Simulation summary

formula & space group & method & net spin moment (with spin-orbit coupling) [μB per formula unit] \\
\hline
hexagonal V4GeC2Sb & P-6m2, hexagonal & r2SCAN meta-GGA & 1.05 \\
Sr4BiSbN & Cmcm & r2SCAN+rVV10 & 0.00 \\
rhombohedral Ra3PaO6 & R-3, rhombohedral & r2SCAN meta-GGA & 0.82 \\
triclinic CdFe2PaO6 & P1, triclinic & r2SCAN+U & 1.00 \\